{"compound": "non-crystalline InGaZnO4", "system": "O atom (bonded to 3 In; 3.23 Å from the defect) at an O vacancy holding one H (charge +1; as H on metal; the missing O was bonded to 1 In, 1 Ga and 1 Zn; nearest metals Ga at 2.0 Å, Zn at 2.0 Å, In at 2.5 Å, Zn at 3.2 Å and In at 3.4 Å)", "method": "DFT-r2SCAN", "remark": "such values missed their lab check; a learned potential made the glass", "¹⁷O quadrupolar coupling constant C_Q [MHz]": 5.08, "quadrupolar asymmetry parameter ηQ": 0.44}